First-principles data

## [WO(OH)2(H2O)3]⁺(aq), octahedral coordination, spin doublet
B3LYP-D4/C-PCM with 12 explicit outer waters results
W–oxo bond length (avg.): 1.728 Å
mean bond length ⟨W–OH⟩: 1.953 Å
mean tungsten–oxygen distance for inner-sphere water ligands: 2.189 Å
mean H-bond count with outer waters (solute as donor): 7.7
mean count of accepted hydrogen bonds from outer-sphere water: 2.7